K2Pt2Ge (Immm) / GGA-PBEsol / electrical resistivity of a square nanowire 8 nm wide at room temperature: 20.0 μΩ·cm
Pt2Ga2O7 (platinum gallium oxide) (C2/m) / r²SCAN / V/N: 13 A^3/atom